DFT results

We ran LDA on CaNiSiGe2(100) (I4mm, #107) (4.2 Å thick) and found that its average DOS within approximately ±0.2 eV of the Fermi level is 0.703 states/eV per atom.